## a free-standing (001) film of 2 cation layers cut from tetragonal (P42/nmc) HfO2, indexed on a 3.6 × 3.6 × 5.2 Å cell, in-plane lattice relaxed, with areas as cut, bare, held to its symmetry
HSE06 on r2SCAN+rVV10 geometries results
remark: not checked against measurements
relative energy of the parent bulk polymorph, referenced to bulk monoclinic P21/c: 154.7 meV per cation

## free-standing (201) slab of antipolar orthorhombic (Pbca) Hf0.5Zr0.5O2 with 5 cation layers, pristine surface, alternating planes of hafnium and zirconium, indexed using lattice parameters 10.0, 5.2 and 5.1 Å
r2SCAN on r2SCAN+rVV10 geometries results
remark: not checked against measurements
relative energy of the parent bulk polymorph, referenced to bulk monoclinic P21/c: 40.9 meV per cation